Simulation summary

Within PBE, Ti₂SrCaO₆ (Amm2) (-3% biaxial strain in the (001) plane) is found to have an electron effective mass of 0.63 m_e.

Within PBEsol, WSi₂O₆ (C222) (remark: doubtful) is found to have a hole mass (harmonic mean over directions) of 1.206 m_e.

Within rigid-ion Morse (force field), Ti₂ZrSr₃O₉ (P3̄m1) (remark: without LO-TO splitting) is found to have a highest zone-center phonon of 899 cm-1.

Within LDA, AgZr₂ (I4/mmm) is found to have a density of states within about 0.2 eV of the Fermi level of 0.651 states/eV per atom and a mean Fermi velocity of 4.167 10⁵ m/s.

Within PBEsol+U, LaFe3B4O12 (R32) (+0.75% biaxial strain in the (0001) plane) (remark: not the ground state) is found to have a magnetic moment of 0.8 μB/atom.

A sheet of SnSe was studied in PW91, where its ionization potential equals 4.4 eV.

Within PET-OMat-S (machine-learned potential), magnesium telluride (P6₃mc) (+3% uniaxial strain along [11-20]) is found to have an energy relative to the unstrained cell of 2.857 meV/atom and a uniaxial stress, positive in tension of 0.943 GPa.

ZnCuO₂ (P4̄m2) was studied in PET-OMat-S (machine-learned potential), where its volume equals 12 Å³/atom.

Within PBEsol, NiIrSi₄ (R3̄m) is found to have a volume of 14 Å³/atom.

hafnium titanate (I4̄m2) (+1% biaxial strain in the (001) plane) was studied in PET-OMat-S (machine-learned potential), where its volume equals 13 Å³/atom.

AgCo (P6̄m2) (on the lattice of CoCu) was studied in rSCAN, where its magnetic moment equals 0.8 μB/atom.

Within PBEsol, Ga₃P₂As (P3m1) (+1.6% biaxial strain in the (0001) plane) is found to have a strain normal to the (0001) plane of -0.713 %.